DFT results

r2SCAN run on NbSiC2 (R3m), (11-20) surface, 4.8 Å film finished: density of electronic states g(E) within roughly 0.2 eV on either side of the Fermi level = 0.233 states/eV per atom